Computed values

As measured, unstrained GaP (F-43m) has a hole mass of 0.5 m_e (298 K). Calculations on wurtzite GaP (+1.6% uniaxial strain along [11-20]) with DFT-PBE yield a harmonic average of the effective mass of holes over crystal directions of 0.226 m_e, an E_strained − E_unstrained of 2.083 meV/atom and an applied uniaxial stress (σ > 0 for tension) of 1.989 GPa.